Compound  Space group  Case  Functional  Remark  Calculated band gap [eV]  observed
CaZn2PCl3  Pm  cell parameters taken from CaZn2PBr3  GGA-PBEsol  -  1.78  -
YScP  I4/mmm  -  HSE  -  0.00  -
CsPSSe2  Immm  +1.6% uniaxial strain along [100], other dimensions held  HSE  -  2.45  -
Sc3S2  R-3m  shear strain of +4.5% between the [11-20] and [0001] directions  M11-L  -  0.00  -
MgCu2SnS4  P-42m  cell parameters taken from MgCu2SnSe4  HSE  -  0.94  unstrained MgCu2SnS4 (I-42m): band gap = 1.6 eV
PtLi2Cu4  I4/mmm  cell parameters taken from PtAu2Cu4  GGA-PBEsol  -  0.00  -
Na3HF2  P-3m1  -  r²SCAN+rVV10  -  4.18  -
Ra2AuInO4  P4/mmm  -0.75% (110) biaxial strain  B3PW91  doubtful: the step to a band edge, which was taken from another method's bands, may not hold here  3.11  -
BeZn4Se2Te3  Cm  pressurized to 2 GPa  evGW0@r²SCAN  -  2.74  -
Sr2Cu2MgO2S2  I4/mmm  -  HISS  -  3.49  -
V3CrMo  Cmcm  -  HSE  -  0.00  -
ZnSnBi2  R3m  -  HSE  -  0.00  -
ZnTlAlSe3Te  P1  -0.5% (001) biaxial strain  GW (G0W0@r²SCAN)  -  1.54  -
NaBaAlH6  F-43m  -  HSE  -  3.80  -
NbCo4Ag  F-43m  -  r²SCAN  -  0.00  -
Rb2CdZrO4  I-4  cell parameters taken from K2CdZrO4  HSE  doubtful: it relaxed to a cell whose proportions differ from the given one's by over 8%  4.39  -
K2ThSnSe4  P2/m  -  HSE  -  1.78  -
MnFeNi4Cu2N2  I4/mmm  -  LDA  not the ground state  0.00  -
IrInO4  P21/c  -  rMS-RPBEl  -  0.00  -
MnGa  P213  -  r²SCAN+rVV10  -  0.00  -
Sc4Ga3N7  R-3m  on the lattice of Sc4In3N7  DD-PBE0+SOC  -  1.02  -
ordered AuAlS0.5Se1.5  C2  -  GGA-PBEsol  -  1.59  -
Ir2TiAl4  R-3m  cell parameters taken from Ir2CuAl4  HSEsol  -  0.00  -
HfSSe  Pnma  -  DD-RSH-CAM  -  1.59  -
Hg6S3Se2Te  P31m  -  GGA-PBEsol  -  0.00  -
Zn8Te7S  P3m1  -  r²SCANh  -  2.00  -
FrCsIn2S4  C2  -  vdW-DF-cx  -  2.41  -
SrBi2ZrO6  R3  pressurized to 8 GPa  HSE  -  4.11  -
PdTe2  Pnnm  on the lattice of NiTe2  HSE  -  0.00  unstrained PdTe2 (C6, P-3m1): band gap = 0 eV (a metal, no gap)
HgYOSe  C2  -  GGA-PBEsol  -  1.19  -
ordered In0.5Ga0.5As0.25Sb0.75  Pm  -  HISS  -  0.31  -
CaGeO3 perovskite  Pnma  -2.25% biaxial strain in (100), no Poisson relaxation  HSE  -  4.52  -